DFT results

When Ca3BeN2O (space group P4/mmm) is calculated with DFT-r2SCAN, the lattice constant a is 3.512 Å, the lattice constant c is 8.125 Å, the density is 2.871 g/cm³ and the mean distance to the nearest neighbour is 1.998 Å. We ran DD-RSH-CAM on mercuric cyanamide (HgCN2) (space group P21/c, monoclinic) (uniaxial strain ε = -2.4% along [001]) and found that its theoretical band gap is 3.95 eV. When Hf2SnSe6 (space group P-3m1, trigonal) (+1.5% (0001) biaxial strain) is calculated with DFT (LDA), the volume is 24.3 Å³/atom. We ran PET-OMAD-S (machine-learned potential) on CdHg4SSe4 (space group Imm2, orthorhombic) (remark: without LO-TO splitting) and found that its highest zone-center phonon is 230 cm-1. When YTiAg4 (space group Cmmm, orthorhombic) is calculated with DFT-PBEsol, the theoretical band gap is 0.00 eV. When Ra2YMoO6 (space group Fm-3m) (-0.75% biaxial strain in the (001) plane) is calculated with DFT-HSE06, the density of states within about 0.2 eV of the Fermi level is 0.317 states/eV per atom, the energy relative to the unstrained cell is 1.686 meV/atom and the mean in-plane stress, positive in tension is -2.441 GPa. When Ga3AlN3Sb (space group Cm, monoclinic) (+2.4% (001) biaxial strain) is calculated with DFT-r2SCAN, the volume is 14.8 Å³/atom. When V3Li (space group Cmmm) is calculated with DFT-r2SCAN, the density is 4.757 g/cm³, the mean distance to the nearest neighbour is 2.489 Å, the lattice constant a is 3.025 Å, the lattice constant b is 3.954 Å, the lattice constant c is 9.326 Å and the mean distance from the Li site to its 14 nearest neighbours is 2.901 Å. When Cu2NiSiSe4 (space group Fmm2, orthorhombic) is calculated with DFT-PBEsol, the formation energy is -0.24 eV/atom. When CdHgSeS (space group Cc, monoclinic) is calculated with DFT-PBEsol, the shear modulus (Hill average) is 15.65 GPa, the Young's modulus (Hill average) is 42.94 GPa, the highest zone-centre vibration of the computed cell is 273.1 cm⁻¹, the energy of mixing from CdHgSe2 and CdHgS2 in the I-42d structure is 2.673 meV/atom, the Poisson's ratio (Hill average) is 0.372 and the longitudinal speed of sound in a polycrystal is 3.412 km/s. We ran DFT-HSE06 on caesium hexachloroniobate(V) (CsNbCl6) (space group R-3, rhombohedral) (pressurized to 8 GPa) and found that its theoretical band gap is 3.08 eV. When NbVAl (space group Imma, orthorhombic) is calculated with DFT-r2SCAN, the density of states within about 0.4 eV of the Fermi level is 0.826 states/eV per atom. When SnSe2 (space group R-3m) (at 1.5 GPa) is calculated with rVV10, the lowest optical phonon at the zone centre (negative if imaginary) is 96.37 cm⁻¹. We ran DFT-r2SCAN on Pd8Te (space group I4/mmm, tetragonal) (uniaxial strain ε = -2% along [001]) and found that its density of states within about 0.2 eV of the Fermi level is 0.956 states/eV per atom, its energy relative to the unstrained cell is 1.096 meV/atom and its uniaxial stress, positive in tension is -1.140 GPa. We ran SOGGA on ZrGa2 (space group P6/mmm, hexagonal) and found that its lowest optical phonon at the zone centre (negative if imaginary) is 45.79 cm⁻¹. When CdIrF6 (space group R-3, rhombohedral) is calculated with DFT-HSE06 (remark: doubtful), the theoretical band gap is 2.12 eV.